Crystal; Symmetry; Theory; Result
In4Mg3Ba2; Cmce; DFT-r2SCAN; "mean net atomic charge of Ba from Bader analysis 1.11 e; mean net atomic charge of Mg from Bader analysis 1.20 e; mean net atomic charge of In from Bader analysis -1.46 e"
ScCo2P2; P4/nmm; DFT-r2SCAN; "mean net atomic charge of Sc from Bader analysis 1.64 e; mean net atomic charge of Co from Bader analysis -0.16 e; mean net atomic charge of P from Bader analysis -0.66 e"
Al3Fe3Mn2; Immm; DFT-r2SCAN; "mean net atomic charge of Mn from Bader analysis -0.12 e; mean net atomic charge of Fe from Bader analysis -0.78 e; mean net atomic charge of Al from Bader analysis 0.85 e"
BaCa6Mg2; P4/mmm; DFT-r2SCAN; "mean net atomic charge of Ba from Bader analysis 1.15 e; mean net atomic charge of Ca from Bader analysis 0.38 e; mean net atomic charge of Mg from Bader analysis -1.70 e"
Y3LaSe4; Pm-3m; r²SCAN+rVV10; "mean net atomic charge of La from Bader analysis 1.50 e; mean net atomic charge of Y from Bader analysis 1.69 e; mean net atomic charge of Se from Bader analysis -1.64 e"
Ca8Sb5P; I-4; r²SCAN+rVV10; "mean net atomic charge of Ca from Bader analysis 1.38 e; mean net atomic charge of Sb from Bader analysis -1.81 e; mean net atomic charge of P from Bader analysis -2.04 e"
GaLa3Sb; P2_1/m; r²SCAN+rVV10; "mean net atomic charge of La from Bader analysis 1.04 e; mean net atomic charge of Ga from Bader analysis -1.31 e; mean net atomic charge of Sb from Bader analysis -1.80 e"
Cu4NaSb2; R-3m; DFT-r2SCAN; "mean net atomic charge of Na from Bader analysis 0.85 e; mean net atomic charge of Cu from Bader analysis 0.01 e; mean net atomic charge of Sb from Bader analysis -0.44 e"
LaCa2SbO6; Pc; DFT-r2SCAN; "mean net atomic charge of Ca from Bader analysis 1.59 e; mean net atomic charge of La from Bader analysis 2.15 e; mean net atomic charge of Sb from Bader analysis 3.03 e; mean net atomic charge of O from Bader analysis -1.39 e"
Cs3KCr2Br9; P-3m1; r²SCAN+U+rVV10; "mean net atomic charge of Cs from Bader analysis 0.86 e; mean net atomic charge of K from Bader analysis 0.81 e; mean net atomic charge of Cr from Bader analysis 1.41 e; mean net atomic charge of Br from Bader analysis -0.69 e"
Al4Pd2La3; C2/m; DFT-r2SCAN; "mean net atomic charge of La from Bader analysis 1.26 e; mean net atomic charge of Pd from Bader analysis -2.19 e; mean net atomic charge of Al from Bader analysis 0.15 e"
PuTlLiCl6; P-31c; r²SCAN+U; "mean net atomic charge of Li from Bader analysis 0.92 e; mean net atomic charge of Tl from Bader analysis 0.82 e; mean net atomic charge of Pu from Bader analysis 2.30 e; mean net atomic charge of Cl from Bader analysis -0.67 e"
RhCuKF6; Imma; r²SCAN+U; "mean net atomic charge of K from Bader analysis 0.94 e; mean net atomic charge of Cu from Bader analysis 1.47 e; mean net atomic charge of Rh from Bader analysis 1.68 e; mean net atomic charge of F from Bader analysis -0.68 e"
In7Ba2Ge; P-4m2; DFT-r2SCAN; "mean net atomic charge of Ba from Bader analysis 1.29 e; mean net atomic charge of In from Bader analysis -0.27 e; mean net atomic charge of Ge from Bader analysis -0.65 e"
K2ICl; R-3m; r²SCAN+rVV10; "mean net atomic charge of K from Bader analysis 0.84 e; mean net atomic charge of I from Bader analysis -0.81 e; mean net atomic charge of Cl from Bader analysis -0.86 e"
Ba2AgP; R-3m; r²SCAN+rVV10; "mean net atomic charge of Ba from Bader analysis 1.31 e; mean net atomic charge of Ag from Bader analysis -0.78 e; mean net atomic charge of P from Bader analysis -1.83 e"
SnAuAg; R-3m; DFT-r2SCAN; "mean net atomic charge of Ag from Bader analysis 0.05 e; mean net atomic charge of Au from Bader analysis -0.60 e; mean net atomic charge of Sn from Bader analysis 0.55 e"
Ga2Eu; Imma; DFT-r2SCAN; "mean net atomic charge of Eu from Bader analysis 1.19 e; mean net atomic charge of Ga from Bader analysis -0.59 e"
Ta6FeIn; Pm-3; DFT-r2SCAN; "mean net atomic charge of Ta from Bader analysis 0.24 e; mean net atomic charge of Fe from Bader analysis -0.65 e; mean net atomic charge of In from Bader analysis -0.81 e"
BiY4P2; Cmcm; r²SCAN+rVV10; "mean net atomic charge of Y from Bader analysis 1.55 e; mean net atomic charge of Bi from Bader analysis -1.90 e; mean net atomic charge of P from Bader analysis -2.14 e"
AuRh5Mg6; Cmmm; DFT-r2SCAN; "mean net atomic charge of Mg from Bader analysis 1.59 e; mean net atomic charge of Rh from Bader analysis -1.59 e; mean net atomic charge of Au from Bader analysis -1.58 e"
YSnSi; Cmcm; DFT-r2SCAN; "mean net atomic charge of Y from Bader analysis 1.61 e; mean net atomic charge of Sn from Bader analysis -0.53 e; mean net atomic charge of Si from Bader analysis -1.08 e"
CaMn3C4O12; R32; r²SCAN+U; "mean net atomic charge of Ca from Bader analysis 1.68 e; mean net atomic charge of Mn from Bader analysis 1.62 e; mean net atomic charge of C from Bader analysis 2.38 e; mean net atomic charge of O from Bader analysis -1.34 e"
CoMnCrGe; F-43m; DFT-r2SCAN; "mean net atomic charge of Cr from Bader analysis 0.46 e; mean net atomic charge of Mn from Bader analysis 0.37 e; mean net atomic charge of Co from Bader analysis -0.26 e; mean net atomic charge of Ge from Bader analysis -0.57 e"